[SevenNet-0 (machine-learned potential)] La3Ni7Cu2 (C2/m), (100) surface, 4.1 Å film: γ_surf = 1.15 J/m²